DFT results

Compound & System & Theory & Remark & Result \\
\hline
amorphous In-Ga oxide (In:Ga = 1:1) & In atom (bonded to 5 O; 3.75 Å from the defect) at an O vacancy holding one H (charge +1; as H on metal; the missing O was bonded to 4 In; nearest metals In at 2.2 Å, In at 2.3 Å, In at 2.4 Å, In at 2.5 Å and In at 3.7 Å) & LAK on r²SCAN geometries & such values missed their lab check, which had only other elements; a learned potential made the glass & quadrupole coupling C_Q of ¹¹⁵In -155 MHz \\
GaAs (F-43m) with Te on 3.7% of the As sites (8.1×10²⁰ cm⁻³) & periodic array of neutral dopants, at the undoped r2SCAN lattice, no spin-orbit coupling & DFT-r2SCAN & not checked against measurements; the sampled k-points may miss some valleys & Fermi level above the conduction band edge (undoped host with as many electrons in jellium) 0.776 eV \\
gas-phase dissociative electron attachment e⁻ + As(NMe2)3 → As(NMe2)2 + NMe2⁻ & - & ωB97M-V//ωB97X-D3(BJ) & not checked against measurements & thermochemical threshold energy at 0 K 1.97 eV \\
Si$_{3}$N$_{4}$/Al$_{0.25}$Ga$_{0.75}$N structure with polar interfaces & N atom (bonded to 1 Al at 1.81 Å and 2 Ga at 1.85 Å; 3.7 Å from the defect's centre; 1.0 Å into the Al0.25Ga0.75N from the interface at the N face (000-1) of Al0.25Ga0.75N) at an N vacancy (charge -1; 2.3 Å into the amorphous Si3N4 from the interface at the N face (000-1) of Al0.25Ga0.75N) in a stack & DFT-HSE06 & one small model of the interface; includes a wider rearrangement of the stack; a bond of the stack has broken & intrinsic-atomic-orbital (IAO) charge of N (ground state) -1.00 e \\
a-In–Ga–Zn–O with cation ratio In:Ga:Zn = 2:1:1 & In atom (bonded to 5 O and 1 H; to 6 O without the defect; 2.07 Å from the defect) at interstitial H (charge -1; as H on metal; nearest metals Zn at 1.7 Å, Zn at 1.8 Å, In at 2.1 Å, In at 3.1 Å and In at 3.3 Å) & DFT-r2SCAN & not checked against measurements; a learned potential made the glass; usually not the lowest form at this charge; without the cell's charged background, about 0.2 eV higher per unit of positive charge; with the core hole its sign may differ & initial-state In 1s binding-energy shift (relative to its element's mean in the defect-free film) 0.39 eV; initial-state In 1s binding-energy shift (relative to the same atom without the defect) 0.13 eV \\
Mn substituting for Mo at the (112)[1-10] symmetric tilt grain boundary in C11b MoSi2 & 4.89 solute atoms per nm² & DFT (LDA) & the functionals differ on the solute's moment & magnetic moment of the Mn solute 0.00 μB \\
Al(C$_{2}$H$_{5}$)$_{3}$ on the C$_{2}$H$_{5}$-modified CuAl$_{2}$(001) slab (θ phase, aluminum termination, initial C$_{2}$H$_{5}$ surface density 6.2 per nm²) & lateral cell area: 1.46 nm² & r²SCAN+rVV10//rev-vdW-DF2 & a rough estimate, and no saddle; the path's top lies elsewhere & energy to press the molecule through the layer, relative to the gas 0.73 eV \\
pristine (111) facet of Cu & ordered monolayer of the phosphonic acid C6H6F9O3P (R-PO(OH)2 → RPO3H* + ½ H2, R = 1H,1H,2H,2H-perfluorohexyl), molecular coverage 3.04 nm⁻², 1 per periodic cell & BEEF-vdW on rev-vdW-DF2 geometries & this kind of calculation missed its lab check; such changes were mostly too negative & change in work function on coating 0.54 eV \\